formula; symmetry; case; method; remark; result
GaAlNP; Pmm2; -; DFT (PBEsol); -; cell volume per atom 15.1 Å³/atom
Nb₃MoRu₄; Pmmm; -; LAK; -; electronic density of states near the Fermi level (within about 0.2 eV) 0.991 states/eV per atom
TiN; P6̄m2; on the lattice of WN; r2SCAN meta-GGA; -; "electronic density of states near the Fermi level (within about 0.2 eV) 0.213 states/eV per atom; average vF 3.714 10⁵ m/s; spin polarisation near the Fermi level -9.78 %; max. atomic spin moment ms 0.788 Bohr magnetons"
Mg₂GeSnO₆; R3; -; DFT (PBE); -; theoretical min. direct gap 3.407 eV
Ba₃HfTi₂O₉; Pmm2; -0.8% uniaxial strain along [010]; r2SCAN meta-GGA; -; effective mass of electrons 0.89 m0
K₂HgBiF₆; Fm3̄m; -; DFT (PBEsol); -; "crystal density 4.751 g cm⁻³; average nearest-neighbor distance ⟨dNN⟩ 2.481 Å; unit-cell parameter a 9.440 Å; mean distance d_avg of the 12 nearest atoms from the K site 3.340 Å"
SnSi7; R3; at 6 GPa; PET-OMat-S (machine-learned potential); without LO-TO splitting; top zone-centre optical mode 501 cm-1
WMo₃S₈; P6̄m2; -1.6% biaxial strain in the (0001) plane; rVV10; -; "unit-cell parameter a 3.163 Å; lattice parameter c 25.06 Å; crystal density 5.568 g cm⁻³; average nearest-neighbor distance ⟨dNN⟩ 2.425 Å; shortest S–neighbor distance in the first coordination shell 2.424 Å; longest S–X distance (X = first-shell neighbor) 2.430 Å"